| crystal | space group | case | functional | remark | result | expt. |
|---|---|---|---|---|---|---|
| hexagonal LaGdO3 | P6_3/mmc | - | PBEsol+SOC | - | maximum site-projected spin moment 6.728 Bohr magnetons; maximum absolute local orbital moment 0.026 Bohr magnetons | - |
| trigonal CrCuRb2Cl6 | P-3m1 | two-up, one-down spin sequence | PBEsol | - | maximum site-projected spin moment 2.608 Bohr magnetons; ΔE relative to the FM-initialised state -1.546 meV per Cr atom | - |
| tetragonal UGeSe | I4/mmm | +1.5% uniaxial strain parallel to [001] | HISS | - | maximum site-projected spin moment 2.313 Bohr magnetons | unstrained UGeSe (UGeTe type, I4/mmm): ordered moment = 0.3 μB (for U) |
| monoclinic V5MnB8 | C2 | -1.5% biaxial strain parallel to (100), zero out-of-plane strain | r²SCAN | doubtful | maximum site-projected spin moment 2.126 Bohr magnetons | - |
| ZnMn2TiO6 | R3 | - | rMS-RPBEl | - | maximum site-projected spin moment 4.392 Bohr magnetons | - |
| Na3PuO4 | Fmmm | +3.6% biaxial strain in the (001) plane | AM05+U | - | maximum site-projected spin moment 3.633 Bohr magnetons | - |
| monoclinic NbV2TiO8 | P2/m | under an applied pressure of 2.5 GPa | HSE06 | - | maximum site-projected spin moment 1.489 Bohr magnetons | - |
| cubic NbCrSrBaO6 | F-43m | magnetic ordering: ferromagnetic | r²SCAN | - | maximum site-projected spin moment 2.767 Bohr magnetons | - |
| RbLiIrCl6 | P-31c | - | HSE06 | - | maximum site-projected spin moment 0.712 Bohr magnetons | - |
| triclinic manganese(II) hexafluorotitanate | P-1 | - | PBEsol | - | maximum site-projected spin moment 4.285 Bohr magnetons | - |
| trigonal VMnInF6 | P-31c | - | PBEsol | - | maximum site-projected spin moment 4.524 Bohr magnetons; total energy with respect to the P312-ordered phase -0.286 meV/atom | - |
| monoclinic PuRb2O2Cl4 | C2/m | - | r2SCANh | - | maximum site-projected spin moment 2.263 Bohr magnetons | - |
| cubic Co3Hf | Pm-3m | - | r²SCAN | - | maximum site-projected spin moment 1.162 Bohr magnetons | - |
| monoclinic RhRbCs3O4 | Cm | under +1.8% shear between [010] and [100] | r²SCAN | - | maximum site-projected spin moment 1.625 Bohr magnetons; elastic strain energy 0.271 meV/atom; stress in shear 0.198 GPa | - |
| monoclinic Sn2MnO2Cl2 | C2/m | ferromagnetic alignment | rev-vdW-DF2 | - | maximum site-projected spin moment 4.376 Bohr magnetons | - |
| triclinic CuS2O7 | P-1 | under an applied pressure of 3 GPa | PBEsol | - | maximum site-projected spin moment 0.664 Bohr magnetons | - |